- non-crystalline Pb21.7Ba8.7Te13O56.5: r2SCAN with HSE06's shift (remark: a learned potential made the glass) calculated Tauc gap 2.91 eV, refractive index at 633 nm 2.203
- non-crystalline La14.1Hf13.1Ta7.2O65.5: r2SCAN with HSE06's shift (remark: a learned potential made the glass) calculated Tauc gap 5.24 eV, refractive index at 633 nm 2.075
- non-crystalline Si23.5Al15.7O41.4N19.5: r²SCAN (remark: a learned potential made the glass) static dielectric constant 6.79
- non-crystalline Si18.2Y13.1Al5.1O63.6: r²SCAN (remark: a learned potential made the glass) formation energy -3.26 eV/atom
- a-WB (atomic ratio W:B = 65:35): r²SCAN (remark: a learned potential made the glass) density 16.19 g/cm³, mean coordination 11.5, mean bond length 2.622 Å, formation energy 0.0529 eV/atom
- non-crystalline GeTeS (atomic ratio Ge:Te:S = 33:17:50): r2SCAN with HSE06's shift (remark: a learned potential made the glass) refractive index at 1550 nm 2.464
- non-crystalline GeTeSeS (atomic ratio Ge:Te:Se:S = 17:23:40:20): r2SCAN with HSE06's shift (remark: a learned potential made the glass) refractive index at 1550 nm 2.767
- non-crystalline GeAsTeSe (atomic ratio Ge:As:Te:Se = 15:20:20:45): r2SCAN+rVV10 (remark: a learned potential made the glass) density 4.625 g/cm³, Young's modulus 15.8 GPa, mean coordination 2.51, mean bond length 2.474 Å, formation energy -0.0663 eV/atom
- non-crystalline GeTeSeS (atomic ratio Ge:Te:Se:S = 15:44:5:36): r2SCAN+rVV10 (remark: a learned potential made the glass) density 4.307 g/cm³, Young's modulus 17.3 GPa, mean coordination 2.37, mean bond length 2.470 Å, formation energy -0.0549 eV/atom
- amorphous Sb43Ge7S42Se8: r2SCAN+rVV10 (remark: a learned potential made the glass) density 4.475 g/cm³, Young's modulus 22.3 GPa, mean coordination 2.62, mean bond length 2.555 Å, formation energy -0.146 eV/atom
- non-crystalline Hf28.6Si3.4Al1.7O66.4: r2SCAN+rVV10 (remark: a learned potential made the glass) density 8.568 g/cm³, Young's modulus 151 GPa, mean coordination of the cations 6.17, mean bond length 2.068 Å, formation energy -3.63 eV/atom
- non-crystalline SiBN:H (29 at.% Si, 26 at.% B, 24 at.% N and 21 at.% H, density 2.261 g/cm³): r2SCAN+rVV10 (remark: a learned potential made the glass) Young's modulus 132 GPa, mean bond length 1.826 Å, formation energy -0.372 eV/atom, pressure 2.6 GPa
- non-crystalline AsSeS (atomic ratio As:Se:S = 29:45.4:25.6): HSE (remark: a learned potential made the glass) calculated gap without tail states 2.28 eV
- non-crystalline SiN:H (40 at.% Si, 35 at.% N and 25 at.% H, density 2.355 g/cm³): r2SCAN with HSE06's shift (remark: a learned potential made the glass; this method failed a lab check: refractive index) refractive index at 633 nm 2.206
- non-crystalline Al18.6Si18.6O57.7N5: r²SCAN (remark: a learned potential made the glass) static dielectric constant 6.06
- non-crystalline AsSbPTe (atomic ratio As:Sb:P:Te = 25:25:15:35): r2SCAN with HSE06's shift (remark: a learned potential made the glass) refractive index at 1550 nm 4.993